formula; functional; Al-N distance in the transition state (breaking bond) [Å]; magnitude of the transition state's imaginary frequency (rigid slab) [cm-1]; net Bader charge on the adsorbate in the transition state [e]; zero-point correction to the forward barrier [eV]
dissociation of adsorbed Al(N(CH3)3) into adsorbed Al and adsorbed N(CH3)3 on Al/Rh-terminated RhAl(110); rev-vdW-DF2; 3.48; 58; 0.99; -0.08